Calculated properties

MgCd4Se2Te3 in R3m, (11-20) surface, 6.7 Å film / HSE03 (remark: doubtful: it includes the strain energy of another functional's geometry) / surface energy γ: 0.29 J m⁻²
VPt2Pd in P4/mmm, neutral Pd vacancy, 32-atom cell / PBEsol+DMFT / maximum long-time d-shell magnetic moment in the paramagnetic phase: 1.610 μ_B / maximum equal-time d-shell moment: 2.352 μ_B
tetragonal In2SbBi in P-4m2, no. 115, Tl_In center, 1 out of 16 / HSE06 hybrid DFT / calculated max. energy gap near E_F: 0.282 eV / calculated occupied-unoccupied gap: 0.282 eV
(110)-oriented tetragonal RhCo4Ga5 surface in P4/mmm, no. 123, thickness t = 8.2 Å / DFT-LDA / D(E) averaged from about 0.2 eV below to about 0.2 eV above E_F: 0.703 states/eV per atom / maximum atom-resolved spin moment: 0.005 μ_B
orthorhombic InAl3As3Sb in Amm2, no. 38 / HISS+SOC / calculated max. energy gap near E_F: 1.472 eV / calculated occupied-unoccupied gap: 1.472 eV
YCuAs2 in I4/mmm / GGA-PBEsol / E_f: -0.86 eV/atom
cubic NbZn15Se16 in I-43m, no. 217 / r2SCAN meta-GGA (remark: doubtful: the cell isn't fully relaxed) / maximum atom-resolved spin moment: 1.722 μ_B
CaAgGe2, thin (010)-oriented layer, roughly 8 angstroms thick, using the ordered phase's crystallographic axes / DFT-LDA / work function φ: 4.26 eV
(100)-oriented orthorhombic La3SnSb2 surface in Immm, no. 71, thickness t = 9.0 Å / GGA-PBEsol / D(E) averaged from about 0.2 eV below to about 0.2 eV above E_F: 0.359 states/eV per atom
MgCd2SSe2 in Immm / BLYP (remark: doubtful: it includes the strain energy of another functional's geometry) / E_f: -0.78 eV/atom
(110)-oriented cubic TaMnRuGa surface in F-43m, no. 216, thickness t = 6.4 Å / GGA-PBEsol / D(E) averaged from about 0.2 eV below to about 0.2 eV above E_F: 0.786 states/eV per atom / spin polarization P close to the Fermi level: -38.15 % / maximum atom-resolved spin moment: 3.009 μ_B
orthorhombic IrNiCu2Al4 in Cmm2, no. 35 / DFT-LDA / D(E) averaged from about 0.4 eV below to about 0.4 eV above E_F: 0.285 states/eV per atom
rhombohedral Sr4Pt2Au in R-3m, no. 166 / r2SCAN meta-GGA / E_f: -0.76 eV/atom
CaZn4Si3 in P4/mmm, neutral Zn vacancy, 32-atom cell / GGA-PBEsol / D(E) averaged from about 0.4 eV below to about 0.4 eV above E_F: 0.234 states/eV per atom
HfZrTi4N6 in P3m1 / HSE12s / D(E) averaged from about 0.4 eV below to about 0.4 eV above E_F: 0.325 states/eV per atom
trigonal Ti8Al2C3N3 in P3m1, no. 156, Nb_Ti center (site 4 of 8), 12.5% Nb substitution / HISS / D(E) averaged from about 0.4 eV below to about 0.4 eV above E_F: 0.256 states/eV per atom
tetragonal SrMgAlSn2 in I-4m2, no. 119, Ga_Sn center, 1 out of 10 / GGA-PBEsol / D(E) averaged from about 0.4 eV below to about 0.4 eV above E_F: 0.404 states/eV per atom
(010)-oriented monoclinic In3P2As surface in Cc, no. 9, thickness t = 18.9 Å / r2SCAN meta-GGA / mean distance to the closest neighbouring atom: 2.560 Å / z_max − z_min of the slab's atomic positions: 17.45 Å / shortest nearest-neighbor distance: 2.512 Å
monoclinic YGaCl4 in C2/m, no. 12 / rVV10 / lattice parameter along the a axis: 13.38 Å / unit-cell parameter b: 4.069 Å / lattice parameter c: 7.718 Å / density: 2.890 g/cm^3 / mean distance to the closest neighbouring atom: 2.691 Å / average distance d_avg from Cl to the 3 nearest atoms: 2.853 Å
La2AsSb in P63/mmc, (11-20) surface, 8.8 Å film / WC / IP: 3.13 eV
SrRhNiGa2 in I-4m2, (100) surface, 4.1 Å film / r2SCAN meta-GGA / surface energy γ: 1.21 J m⁻²
(010)-oriented orthorhombic Y2Al surface in Pnma, no. 62, thickness t = 5.1 Å / GGA-PBEsol / D(E) averaged from about 0.2 eV below to about 0.2 eV above E_F: 1.711 states/eV per atom
Fe7Al4Ge6 in Im-3m / AM05 / D(E) averaged from about 0.4 eV below to about 0.4 eV above E_F: 0.627 states/eV per atom / spin polarization P close to the Fermi level: -64.53 % / maximum atom-resolved spin moment: 1.586 μ_B
tetragonal La2Ag3CuAl4 in P-4m2, no. 115, Ga_Al center (site 2 of 3), 5% Ga substitution / HSE06 hybrid DFT / D(E) averaged from about 0.4 eV below to about 0.4 eV above E_F: 0.511 states/eV per atom